- Cs2MnS2 [Ibam, #72], +2% [001] uniaxial strain: PET-OMat-S+D3(BJ) (machine-learned potential) energy relative to the unstrained cell 1.589 meV/atom, uniaxial stress, positive in tension 0.779 GPa